First-principles data

| formula | symmetry | case | functional | remark | result |
|---|---|---|---|---|---|
| AlN(10-10) with one NH2 adsorbed at each top-layer Al site and one H at each top-layer N site | - | C atom (in C4H10Al; bonded to 2 H, C and Al; one of 2 alike) of the adsorbed product of the step N-H* + AlEt3 → N-AlEt2* + C2H6, coverage 1.08 per nm² | HSE06 ΔSCF on r2SCAN+rVV10 geometries | not checked against measurements; the product may have lower forms | ΔE_B(C 1s) with C bonded to 2 H, C and Al in gas-phase AlEt3 as zero -1.61 eV |
| dangling bond on an N atom bonded to three Ga, near SiO2/polar-Al0.25Ga0.75N interfaces | - | 0.9 Å into the Al0.25Ga0.75N from interface 2, the N face, (000-1), of Al0.25Ga0.75N against SiO2, total charge 0, reaction: N• + H2 → N-H + H | LC-ωPBE | one path at one site in one model; a route with other bond changes is lower; a higher saddle may be missing; not checked against measurements | forward reaction barrier 1.12 eV; reverse barrier 1.64 eV |
| perovskite SrTiO3/SrZrO3 (111) superlattice | - | 3 and 1 cation planes in turn, stress-free, space group P-1, pseudocubic axes a ≤ b ≤ c | PBEsol | not checked against measurements | lattice parameter along the a axis 3.927 Å; b lattice parameter 3.936 Å; length of lattice vector c 3.965 Å; volume per formula unit 61.27 Å3; mean bridging-anion bond angle between neighbouring octahedra 166.6 °; max. cell-angle deviation from 90° 0.3 ° |
| gaseous ZnH(OMe) | - | name: hydrido(methoxo)zinc | PBE0-D3(BJ)//ωB97X-D3(BJ) | not checked against measurements | first vertical ionization energy 9.60 eV; IE_ad 9.20 eV |
| amorphous phase of In-Ga-Zn-O with 1:3:2 cation stoichiometry | - | O atom (bonded to 1 Ga and 2 Zn; 3.17 Å from the defect) at an O vacancy holding one H (charge -1; as H on metal; the missing O was bonded to 1 In, 1 Ga and 2 Zn; nearest metals Ga at 1.5 Å, Zn at 1.9 Å, Zn at 2.6 Å, In at 2.7 Å and Ga at 3.6 Å) | r²SCAN | such values missed their lab check; a learned potential made the glass; it may ionize in a larger cell; metals trap two of the electrons, and in HSE06 such forms are almost never as stable as charge +1 | ¹⁷O QCC (C_Q) 4.06 MHz; EFG asymmetry parameter η 0.43 |
| oxidation of the Ge–Ge bond in the germanium cluster model Ge(GeH3)(OH)2–GeH3 by ClO⁻ in aqueous solution | - | 3 further explicit waters, etchant at 1 mol/L, multistep oxidation | r2SCAN-D4/SMD//B3LYP-D4 | this method missed its lab check; ωB97M-V's barriers for Ge and SiGe are far above those from measured etch rates | ΔG‡ at 25 °C (maximum rise in G from the reactants or any prior minimum) 40.5 kJ mol⁻¹; log10(k_Eyring/s⁻¹) per bond at 25 °C with 1 mol/L etchant 5.7 |
| elementary step CH2* + * → CH* + H* on Cu(111) | - | - | rev-vdW-DF2 | - | breaking C-H bond distance at the TS 1.83 Å; imaginary frequency of the transition state (magnitude, rigid slab) 812 cm^-1; total net Bader charge of the adsorbed species in the TS geometry -0.61 e; zero-point energy correction to the forward activation energy -0.10 eV |
| gaseous GaMe(Me-amd)⁻ | - | anion of: (N,N'-dimethylacetamidinato)(methyl)gallium | ωB97M-V//ωB97X-D3(BJ) | - | ground state multiplicity M 1 |
| regular O atom (as a self-trapping site) near the interface of amorphous HfO2 on amorphous In3GaZn2O8 | - | 6.2 Å into the amorphous HfO2 from interface 2, at a site bonded to 2 Hf | TASK | one site in one model; shallow levels aren't counted | stable charge state q for any E_F in the a-In3GaZn2O8 gap 0.00 e |
| Si0.5Ge0.5(100)-(2×1):H with one H per dimer atom | - | Cl atom (bonded to Hf; one of 4 alike) of intact adsorbed HfCl4, coverage 0.82 per nm² | PBEsol ΔSCF on r2SCAN+rVV10 geometries | not checked against measurements; one random arrangement of the alloy | E_B(Cl 2p3/2) − E_B(Cl 2p3/2, Cl bonded to Hf in HfCl4 gas) -1.86 eV |
| CuAl2 | I4/mcm | free-standing 0.71 nm thick (110) film, 7 atomic layers, both faces Al-terminated and cut 0.77 Å above the next Cu layer, 300 K, current along [001] | RPBE on rescaled r2SCAN geometries | not checked against measurements | ballistic-limit G/W (chemical potential shift Δμ = -0.2 eV) 9.04 G₀/nm; ballistic-limit G/W (chemical potential shift Δμ = -0.1 eV) 8.95 G₀/nm; ballistic-limit G/W (chemical potential shift Δμ = +0.1 eV) 8.63 G₀/nm; ballistic-limit G/W (chemical potential shift Δμ = +0.2 eV) 8.63 G₀/nm |
| N on O's site in amorphous In-Zn oxide (In:Zn = 1:2) | - | at an O site originally bonded to Zn at 1.92 Å, Zn at 1.99 Å, Zn at 2.08 Å, In at 2.10 Å | HISS | a learned potential made the glass; not checked against measurements, and a related check on crystals missed; one site in one model | O vacancy filling energy relative to ½N2 (q = 0 empty, q = -1 filled, E_F at the CBM, negative if exothermic) 0.57 eV; O vacancy filling energy relative to ½N2 (q = +2 empty, q = -1 filled, E_F at the CBM, negative if exothermic) 0.12 eV |